Calculations on wurtzite CdSe [P63mc] (-1% biaxial strain in the (10-10) plane) with mBJ yield a theoretical smallest direct gap of 1.965 eV. Experiment gives unstrained CdSe (P63mc) a band gap of 1.74 eV (300 K).